Computed values

Crystal & Space group & Method & Incompressibility [GPa] \\
\hline
Zn2Hf4N3 & P63/mmc & r²SCAN & 175 \\
LaCu$_{4}$Ga & Cmmm & r²SCAN & 106 \\